orthorhombic La₅O₂Zn₂ [Ima2] was studied in r2SCAN+rVV10, where its mass density equals 6.09 g/cc, its energy relative to competing phases equals 74 meV/atom, its cohesive energy per atom equals 4.82 eV atom⁻¹ and its total DOS at the Fermi energy equals 0.54 per eV per atom.
Within r2SCAN+rVV10, KBa2PCl2 [P-3m1] is found to have a mass density of 3.44 g/cc, an energy relative to competing phases of 4 meV/atom and a cohesive energy per atom of 4.01 eV atom⁻¹.
hexagonal AlC₃Ti₄ [P6₃/mmc] was studied in r²SCAN, where its mass density equals 4.38 g/cc, its energy relative to competing phases equals -2 meV/atom, its cohesive energy per atom equals 6.56 eV atom⁻¹ and its total DOS at the Fermi energy equals 0.23 per eV per atom.
monoclinic Al₂CoGaO₆ [Cm] was studied in r²SCAN, where its mass density equals 4.83 g/cc, its energy relative to competing phases equals 52 meV/atom and its cohesive energy per atom equals 5.63 eV atom⁻¹.
triclinic As₂OsSe [P1] was studied in r²SCAN, where its mass density equals 8.84 g/cc, its energy relative to competing phases equals -15 meV/atom and its cohesive energy per atom equals 4.37 eV atom⁻¹.
monoclinic Ag₂AlAu₈ [C2/m] was studied in r²SCAN, where its mass density equals 15.95 g/cc, its energy relative to competing phases equals 22 meV/atom, its cohesive energy per atom equals 3.45 eV atom⁻¹ and its total DOS at the Fermi energy equals 0.27 per eV per atom.
Within HSE06, hexagonal holmium digallide [P6/mmm] is found to have a mass density of 8.16 g/cc and an energy relative to competing phases of -49 meV/atom.
Y3Si2 [P63mc] was studied in r²SCAN, where its mass density equals 4.37 g/cc, its energy relative to competing phases equals 50 meV/atom, its cohesive energy per atom equals 5.10 eV atom⁻¹ and its total DOS at the Fermi energy equals 0.58 per eV per atom.
Within r²SCAN, hexagonal nickel germanide [P6₃/mmc] is found to have a mass density of 7.92 g/cc, a cohesive energy per atom of 4.49 eV atom⁻¹ and a total DOS at the Fermi energy of 0.44 per eV per atom.
Within r²SCAN, tetragonal Co₃NiSi₈ [I4/mmm] is found to have a mass density of 5.07 g/cc, an energy relative to competing phases of -11 meV/atom, a cohesive energy per atom of 5.10 eV atom⁻¹ and a total DOS at the Fermi energy of 0.25 per eV per atom.
Within r²SCAN, trigonal B₁₇Hf₁₀Pt₃ [P-3m1] is found to have a mass density of 12.73 g/cc, an energy relative to competing phases of 91 meV/atom, a cohesive energy per atom of 7.19 eV atom⁻¹ and a total DOS at the Fermi energy of 0.14 per eV per atom.
Within HSEsol, triclinic Cd₇GeMg₁₃Se₃₅Zn₁₄ [P1] is found to have a mass density of 4.62 g/cc.
monoclinic calcium thorium phosphate [Pc] was studied in r²SCAN, where its mass density equals 5.29 g/cc, its energy relative to competing phases equals 13 meV/atom and its cohesive energy per atom equals 6.33 eV atom⁻¹. In the lab, CaTh(PO4)2 (brabantite, monazite type, P21/c) shows a density of 5.26 g/cm³ (X-ray density, unheated natural mineral, X-ray diffraction).
Within r²SCAN, BaMgC [P4/nmm] is found to have a mass density of 3.77 g/cc, an energy relative to competing phases of 405 meV/atom, a cohesive energy per atom of 3.49 eV atom⁻¹ and a total DOS at the Fermi energy of 0.45 per eV per atom.
tetragonal O₅SbV [P4₁2₁2] was studied in r2SCAN+rVV10, where its mass density equals 3.90 g/cc, its energy relative to competing phases equals -11 meV/atom and its cohesive energy per atom equals 5.15 eV atom⁻¹.
tetragonal Mg₃Te₄Zn [I-42m] was studied in r2SCAN+rVV10, where its mass density equals 4.19 g/cc, its energy relative to competing phases equals 12 meV/atom and its cohesive energy per atom equals 3.02 eV atom⁻¹.
Within r²SCAN, orthorhombic AuB₃Nb₂ [Cmcm] is found to have a mass density of 10.14 g/cc, an energy relative to competing phases of 51 meV/atom, a cohesive energy per atom of 6.44 eV atom⁻¹ and a total DOS at the Fermi energy of 0.32 per eV per atom.
monoclinic Bi₂Cs₂O₁₂RbTa₃ [P2₁/m] was studied in r2SCAN+rVV10, where its mass density equals 6.51 g/cc, its energy relative to competing phases equals 68 meV/atom and its cohesive energy per atom equals 5.78 eV atom⁻¹.
Within r²SCAN, CsRh3O6 [P-4] is found to have a mass density of 5.94 g/cc, an energy relative to competing phases of 29 meV/atom, a cohesive energy per atom of 4.50 eV atom⁻¹ and a total DOS at the Fermi energy of 0.18 per eV per atom.
orthorhombic Ca₂N₃P [Cmc2₁] was studied in r²SCAN, where its mass density equals 3.08 g/cc and its cohesive energy per atom equals 4.88 eV atom⁻¹.
Within r²SCAN, tetragonal Co₂N₂NaTh [P-4m2] is found to have a mass density of 7.19 g/cc, an energy relative to competing phases of 285 meV/atom, a cohesive energy per atom of 4.83 eV atom⁻¹ and a total DOS at the Fermi energy of 0.30 per eV per atom.
trigonal C₅GaSbTi₆ [P-3m1] was studied in r²SCAN, where its mass density equals 5.36 g/cc, its energy relative to competing phases equals 27 meV/atom, its cohesive energy per atom equals 6.36 eV atom⁻¹ and its total DOS at the Fermi energy equals 0.24 per eV per atom.
Within r2SCAN+rVV10, cubic Ge₂₀HgI₃Sb₃ [Pm-3n] is found to have a mass density of 6.24 g/cc, an energy relative to competing phases of 12 meV/atom and a cohesive energy per atom of 3.56 eV atom⁻¹.
Within r2SCAN+rVV10, rhombohedral Ag₃Cs₃Sb₂ [R-3m] is found to have a mass density of 5.54 g/cc, an energy relative to competing phases of -13 meV/atom and a cohesive energy per atom of 2.60 eV atom⁻¹.